DFT results

formula; symmetry; case; functional; remark; result
gas-phase reaction Ni(CO)3(NH3) → Ni(CO)3 + NH3; -; -; a collision-limit estimate on CCSD(T)//PBE0-D3(BJ); "not checked against measurements; the program warned about an electronic state"; "log10 of an upper bound on the high-pressure rate constant in s⁻¹ (200 °C) 9.0; log10 of an upper bound on the high-pressure rate constant in s⁻¹ (300 °C) 10.4; log10 of an upper bound on the high-pressure rate constant in s⁻¹ (400 °C) 11.4"
the gas-phase reaction CH3NCHC(CH2)OH → CH2NCHC(CH2)OH + H; -; -; a collision-limit estimate on ωB97M-V//PBE0-D3(BJ) with Lindemann falloff; not checked against measurements; log10 of an upper bound on the rate constant in s⁻¹ (300 °C, in 100 Pa of N2) -15.3
bare Mo(110); -; "reaction MoO2Br2 → MoO2Br* + Br* at a full inhibitor layer of acetic acid (bound by AcOH → C2H3O* + O* + ½ H2; 3.9 per nm²), less one molecule per cell,, 1.54 nm² cell, gas at 10 Pa"; transition-state theory on optB88-vdW//r2SCAN+rVV10; "not checked against measurements; an unconfirmed saddle; the product can fall back, so it assumes a further step that takes 1 s; with estimated vibrations"; "log10 of the net rate per site in s⁻¹, ignoring competing reactions (250 °C) 1.6; log10 of the net rate per site in s⁻¹, ignoring competing reactions (400 °C) 1.3; log10 of the net rate per site in s⁻¹, ignoring competing reactions (550 °C) 1.0"
bare NiSi(010), in the setting Pnma, whose b is the shortest axis; -; "O atom (in O3Ru; bonded to Ru, and to Si and Ni of the surface) of reacted RuO4 (split into O3Ru (on Ni and Si) and O (on Si)), coverage 0.89 per nm²"; PBEsol ΔSCF on r2SCAN+rVV10 geometries; "not checked against measurements; the thin slab distorts; the surface is metastable, as it has a lower form; other products may be lower"; core-level O 1s binding-energy shift (relative to O bonded to Ru in gaseous RuO4, after adding the adsorbate-free surface's work function) -4.14 eV
(0001) face of wurtzite-structure ZnO after hydroxylation, carrying 5.6 OH bridges per nm²; -; "surface O atom (bonded to Zn, and to Sn of the adsorbate; accepting an H bond from O; 0.5 Å above the adsorbate-free surface's top heavy atom) beside the adsorbed product of the step O-H* + Sn(NMe2)4 → O-Sn(NMe2)3* + HNMe2, 0.92 nm⁻² coverage"; r2SCAN on r2SCAN+rVV10 geometries; "the slab has an unscreened polarization field; the product may have lower forms"; "Bader charge of O (ground state) -1.24 e; Bader charge of O (with the core hole, counting its charge) -0.77 e"
4H-silicon carbide; P6_3mc; interstitial W, M_tot = 0 μ_B at q = +2, M_tot = 1 μ_B at q = +1; DD-r2SCAN; such barriers missed their lab check, and real ones can be far lower; "Marcus capture barrier (electron capture at charge +2) 1.72 eV; classical capture barrier from the configuration-coordinate curves (hole capture at charge +1) 1.16 eV; Marcus capture barrier (hole capture at charge +1) 0.43 eV"
cubic tantalum; Im-3m; -; PBEsol on rescaled r2SCAN geometries; -; bulk density of states at the Fermi level 1.26 states/(eV atom)
α-quartz silica; P3_221; Ge substituting for Si complexed with interstitial H, charge 0, spin 1/2, about C1 symmetry, nucleus: O with 1 Si at 1.62 Å and 1 Ge at 1.80 Å, 1.8 Å from the atom with the most spin; hybrid DFT (HSE06); this charge is never the stable one; "isotropic ¹⁷O hyperfine coupling a -57.7 MHz; axial ¹⁷O hyperfine coupling b (A∥ = a + 2b) -19.2 MHz; quadrupole coupling eQVzz/h of ¹⁷O -5.32 MHz; field-gradient asymmetry η 0.74; net spin on the atom (in its Voronoi cell) 0.109 electrons; net s spin on the atom (in its PAW sphere) 0.007 electrons"
InGaZnO4; P2/m; N on O's site, with its cations ordered, on the O site with 3 In + 1 Zn neighbours at a mean 2.12 Å, net spin 0 μB at charge +5 and 1 μB at charge +4; DFT (r2SCAN); "it has rearranged away from the named sites; a lower electronic state was found; an unsure charge correction; one charge would lose its carrier to a band; such barriers missed their lab check, and real ones can be far lower"; "Marcus capture barrier (electron capture at charge +5) 0.42 eV; classical capture barrier from the configuration-coordinate curves (hole capture at charge +4) 0.80 eV; Marcus capture barrier (hole capture at charge +4) 0.77 eV"
slab of hexagonal wurtzite GaN(0001) in contact on both sides with the (0001) surface of short-circuited titanium electrodes; -; 8 cation planes thick, hcp Ti strained to fit the film, single domain, planes counted from the interface that the polarization points away from; r2SCAN+rVV10; "not checked against measurements; an electrode reconstructed; an interface reacted"; "density of states at the Fermi level in cation plane 1 0.10 per eV per cation; density of states at the Fermi level in cation plane 2 0.0066 per eV per cation; density of states at the Fermi level in cation plane 3 0.00087 per eV per cation; density of states at the Fermi level in cation plane 4 0.00024 per eV per cation; density of states at the Fermi level in cation plane 5 0.00058 per eV per cation; density of states at the Fermi level in cation plane 6 0.0039 per eV per cation"
the gas-phase dissociative electron attachment e⁻ + Ga(OiPr)2 → Ga(OiPr) + OiPr⁻; -; -; r2SCAN-D4//ωB97X-D3(BJ); not checked against measurements; thermochemical threshold energy at 0 K 0.01 eV
indium zinc oxide (amorphous, 1 In per 3 Zn); -; "In atom (neighbours O at 2.08, 2.13 and 2.13 Å; nearest metal Zn at 2.78 Å; 2.13 Å from the defect) with the most spin in its sphere at an O vacancy holding one H (charge 0; as H on metal; the missing O was bonded to 2 In and 2 Zn; nearest metals Zn at 2.0 Å, In at 2.1 Å, In at 2.4 Å, Zn at 3.0 Å and Zn at 3.1 Å)"; LAK on r2SCAN geometries; "not checked against measurements; a learned potential made the glass; the isotropic part lacks core polarization; this form is never the stable one in HSE06"; "isotropic ¹¹⁵In hyperfine coupling 4713 MHz; principal ¹¹⁵In hyperfine value (smallest in size) 4604 MHz; principal ¹¹⁵In hyperfine value (middle in size) 4611 MHz; principal ¹¹⁵In hyperfine value (largest in size) 4924 MHz"
Si-substituted rutile TiO2 (1 Si_Ti per 8-f.u. cell); -; (101)-oriented film, in-plane lattice constants fixed to those of IrO2, space group P-1; DD-PBE0 on r2SCAN+rVV10 geometries; not checked against measurements; calculated band gap 3.1 eV
F_O defect in a-In-Ga-Zn-O with a cation ratio of In:Ga:Zn = 2:3:1; -; at an O position whose bonds measured 1.86 and 2.06 Å to Ga and 2.20 and 2.23 Å to In before the defect was created; hybrid DFT (HSE06); "a learned potential made the glass; not checked against measurements; one site in one model; includes a lasting rearrangement of the glass"; transition level below conduction band (+1/-1) -0.42 eV
β-Si3N4(0001) with 6.0 OH and 6.0 NH per nm², carrying the product of O-H* + MoO2(acac)2 → O-MoO2(acac)* + Hacac; -; reaction MoO2(acac)* + H2 → MoHO2* + Hacac, 1.50 nm² cell; r2SCAN+rVV10; "not checked against measurements; the slab has a lower form"; "activation barrier (from the adsorbed state) 1.27 eV; transition-state energy (relative to the separated reactants) 1.23 eV; reaction energy (from the separated reactants to the adsorbed products) 0.93 eV; reaction energy (from the separated reactants to the separated products) 1.88 eV; desorption energy of the gaseous product 0.95 eV"
monoclinic HfO2(001) between Ti3AlC(001) electrodes; -; "O atom (bonded to 3 Hf at 2.04 to 2.21 Å; 3.1 Å from the defect's centre; 4.3 Å into the monoclinic HfO2(001) from the electrode's outer plane) at Al on Hf's site (2.8 Å into the monoclinic HfO2(001) from the electrode's outer plane) in a stack"; r2SCAN ΔSCF; "atoms' shifts narrowly missed their lab check; one small model of the interface; the stack's own moments are left out; the oxide's binding energies are probably too high"; core-level O 1s binding energy (from the Fermi level, calibrated to one measured line) 531.32 eV
amorphous Ga-Zn oxide (Ga:Zn = 5:1); -; O atom (bonded to 2 Ga and 1 Zn at 1.87 to 1.88 Å), defect-free, quenched sample 2; r2SCAN with semicore states; "such values missed their lab check; a learned potential made the glass"; quadrupole coupling C_Q of ¹⁷O 5.43 MHz
AlFI(ads) on Al3Ti(110) with Al termination; -; -; rev-vdW-DF2; -; "shortest bond from adsorbate Al to surface Ti 2.59 Å; shortest bond from adsorbate Al to surface Al 2.77 Å; shortest bond from adsorbate F to surface Al 1.95 Å; Al-F bond length within the adsorbate 1.84 Å; Al-I bond length within the adsorbate 2.55 Å"
Al0.75Sc0.25N with 6.25% cation-site Si doping compensated by 2.08% cation-site vacancies in the layered-hexagonal (h-BN-type) phase, layers held planar; -; relaxed lattice parameters and positions (zero stress), one Al32Sc12Si3N48 SQS, no configurational averaging; r2SCAN+rVV10; -; "effective coordination number of Al 4.5; mean bond length of Al 1.960 Å; effective coordination number of Sc 4.8; mean bond length of Sc 2.099 Å; effective coordination number of Si 3.9; mean bond length of Si 1.806 Å"
glassy Si4O5N2; -; reaction Si-N + H2O → Si-OH + H-N of one molecule with one Si-N bond, at one 1.76 Å bond picked as typical, with the attacked Si bonded to 3 O and 1 N, and the leaving N to 3 Si at angles of 111° and 119° to the bond, with the molecule beside it, before it reacts; r2SCAN+rVV10; a learned potential made the glass; "distance from the attacked Si to the leaving N 1.76 Å; distance from the attacked Si to the molecule's O 3.80 Å; distance from the molecule's O to the transferred H 0.97 Å; distance from the leaving N to the transferred H 2.76 Å"
Cu(100) with 1.0×10¹⁴ F/cm² on its terrace; -; etch step *CuF + *F → CuF2(g) (the Cu is an adatom, and takes F from the terrace), A = 1.01 nm² per surface cell; r2SCAN+rVV10; not checked against measurements; reaction energy (to the adsorbed products, before desorption) -0.12 eV
Al2O3 on InGaZnO4 (both amorphous); -; "In atom (bonded to 4 O at 2.07 to 2.29 Å and 1 N at 2.14 Å; bonded to the added N; 1.1 Å into the amorphous InGaZnO4 from the interface) at an O vacancy with added N (charge -1; 2.5 Å into the amorphous InGaZnO4 from the interface) in a stack"; hybrid DFT (HSE06); "one small model of the interface; includes a wider rearrangement of the stack"; intrinsic-atomic-orbital (IAO) charge of In (ground state) 1.18 e
superlattice of alternating rutile TiO2 and GeO2 layers in the (101) orientation; -; 1/1 cation-layer period, stress-free, P21/c symmetry, axes of the parent rutile cell; PBEsol on r2SCAN+rVV10 geometries; not checked against measurements; "mean Born effective charge of Ti along a 6.18 e; mean Born effective charge of Ti along b 6.23 e; mean Born effective charge of Ti along c 6.53 e; mean Born effective charge of Ge along a 4.28 e; mean Born effective charge of Ge along b 4.25 e; mean Born effective charge of Ge along c 5.38 e"
interstitial H2 in amorphous InGaZnO_x (In:Ga:Zn = 1:3:6); -; -; HISS; "a learned potential made the glass; not checked against measurements"; "standard deviation over sites beside voids of the lowest single-hop barrier (charge 0, from H2 to one H on metal and a hydroxyl) 0.34 eV; standard deviation over sites beside voids of the lowest single-hop barrier (charge 0, H2 moves to another place) 0.41 eV"
monoclinic zirconia; -; F substituting for O, 3-fold O site, q = +1, 1e20 cm⁻³ defects, no phonon-carrier scattering, a < b < c setting; HSE06 (partly with r2SCAN force constants) + T-matrix and Boltzmann transport; "the same calculation in r2SCAN missed its lab check on dopants that give free carriers; the defect's scattering is probably a little low; the host's anharmonic force constants fit less well than usual"; "lattice thermal conductivity at 300 K (along a) 10.5 W/(m K); lattice thermal conductivity at 300 K (along b) 12.6 W/(m K); lattice thermal conductivity at 300 K (perpendicular to a and b) 9.24 W/(m K)"
beta-gallium oxide; C2/m; Li substituting for Ga, 4-coordinate Ga site, mean Ga–O bond length 1.84 Å, spin-only moments 2 μB (charge 0) and 1 μB (charge -1); DD-r2SCAN; such values missed their lab check; emission width at 0 K (electron capture at charge 0) 0.60 eV
bare monoclinic HfO2(-111); -; reaction AlMe3 → AlMe2* + Me* (dissociative adsorption), lateral cell size 1.31 nm²; rev-vdW-DF2//r2SCAN+rVV10; r2SCAN+rVV10 missed its lab check on barriers; "activation barrier (from the adsorbed state) 0.56 eV; transition-state energy (relative to the separated reactants) -1.49 eV; reverse barrier 0.28 eV"
In-Ga-Zn oxide (amorphous, 2:1:3 metal atomic ratio); -; In atom (bonded to 6 O at 2.12 to 2.31 Å), undefected host, quenched structure no. 2; LAK on r2SCAN geometries; "such values missed their lab check, which had only other elements; a learned potential made the glass; the sign means little, as η is near 1"; quadrupole coupling C_Q of ¹¹⁵In 153 MHz
single Sc atom on S-deficient freestanding monolayer 1H-WS2, one S atom removed from the top surface; -; adsorbed from above, 80-atom sheet supercell; r2SCAN+rVV10; -; "highest filled level relative to the vacuum (on the atom's side) -4.92 eV; lowest empty level relative to the vacuum (on the atom's side) -4.27 eV"
Co_1 on Rh(111); -; -; transition-state theory on RPBE with PBEsol's prefactor; the same calculation in r2SCAN+rVV10 missed its lab check on barriers; "rate per path of hopping in the easiest direction (25 °C) 6.4e+09 s⁻¹; rate per path of hopping in the easiest direction (100 °C) 2.2e+10 s⁻¹; rate per path of hopping in the easiest direction (250 °C) 9.1e+10 s⁻¹"
decomposition of adsorbed CH2C(O)CC(CH)O to adsorbed CH2C(O)CCO and adsorbed CH on the Ir(211) surface; -; -; rev-vdW-DF2; -; "C-C distance in the transition state (breaking bond) 2.25 Å; magnitude of the transition state's imaginary frequency (rigid slab) 371 cm-1; net Bader charge on the adsorbate in the transition state -0.77 e; zero-point correction to the forward barrier -0.10 eV"
elementary step *Ta(N(CH3)2)4 → *Ta(N(CH3)2)3 + *N(CH3)2 over the Si-terminated TaSi2 (10-12) facet; -; -; RPBE//rev-vdW-DF2; -; activation barrier from the adsorbed reactant 0.66 eV